Calculated properties

formula  symmetry  case  method  remark  result
orthorhombic titanium disilicide  Fddd  vacancy-mediated migration of Au, substitutional on the Si site, paired with V_Si, lattice parameters a < b < c  DFT (r2SCAN)  not checked against measurements; activation energies built on it missed their lab check  migration barrier within the (001) plane 1.29 eV; upper limit on the migration energy for diffusion in all three dimensions 1.36 eV; E_saddle,max (solute hops) − E_min (solute–vacancy pair) 1.08 eV
β-Ga2O3  C2/m  Br migration by the interstitial mechanism, path: the lowest for long-range travel along one line, charge +1  hybrid DFT (HSE06)  not checked against measurements  diffusion barrier 0.20 eV; pressure derivative of the migration barrier, dE_m/dP -2.8 Å^3; slope of migration energy vs. tensile biaxial strain in the (001) plane 41 meV/%; strain derivative of the migration barrier for uniaxial stress along [100] (tensile strain positive) -72 meV/%